GGA-PBE predicts that CsLi4F5 (space group P-42m) has a mass density of 2.79 g/cm³, an energy relative to the most stable decomposition products of 61 meV per atom and an atomisation energy per atom of 4.13 eV atom⁻¹. r2SCAN+U+rVV10 gives Cs3Co2W2Cl13 (space group Cm, no. 8) a mass density of 4.13 g/cm³ and an energy relative to the most stable decomposition products of 32 meV per atom. r2SCAN+rVV10 gives Sr3BeO4 (space group P-43m, no. 215) a mass density of 4.24 g/cm³, an energy relative to the most stable decomposition products of 476 meV per atom and an atomisation energy per atom of 5.20 eV atom⁻¹. r²SCAN gives HfNiP (space group P-6m2, no. 187) a mass density of 10.36 g/cm³, an atomisation energy per atom of 5.96 eV atom⁻¹ and a density of states at the Fermi level of 0.542 per eV per atom. r²SCAN predicts that Y2MnIrO6 (space group P21/c) has a mass density of 7.62 g/cm³, an energy relative to the most stable decomposition products of 92 meV per atom and an atomisation energy per atom of 6.21 eV atom⁻¹. r2SCAN+D4 gives C4O2NCl3 (space group P21, no. 4) a mass density of 1.80 g/cm³ and an energy relative to the most stable decomposition products of 268 meV per atom. GGA-PBEsol predicts that Ni5SnSi4 (space group Cmc21) has a mass density of 6.75 g/cm³ and a density of states at the Fermi level of 0.27 per eV per atom. r2SCAN+rVV10 gives NiMnI2 (space group P-4m2, no. 115) a mass density of 5.95 g/cm³, an energy relative to the most stable decomposition products of 434 meV per atom and an atomisation energy per atom of 2.99 eV atom⁻¹. HSEsol predicts that Rb2LuScCl6 (space group P-3m1) has a mass density of 3.62 g/cm³. r²SCAN gives Ti2CoH8 (space group I4/mmm) a mass density of 4.31 g/cm³, an energy relative to the most stable decomposition products of 198 meV per atom, an atomisation energy per atom of 3.08 eV atom⁻¹ and a density of states at the Fermi level of 0.22 per eV per atom. r²SCAN gives CaSO4 (space group P42/mcm) a mass density of 2.82 g/cm³, an energy relative to the most stable decomposition products of 205 meV per atom and an atomisation energy per atom of 4.92 eV atom⁻¹. In the lab, CaSO4 (Cmcm) shows a density of 2.97 g/cm³ (298 K) and a cohesive energy of 2887.8 kJ/mol (298.15 K, enthalpy of atomisation at 298 K). r2SCAN+rVV10 gives C3H3N3Cl4 (space group C2, no. 5) a mass density of 1.81 g/cm³, an energy relative to the most stable decomposition products of 320 meV per atom and an atomisation energy per atom of 3.86 eV atom⁻¹.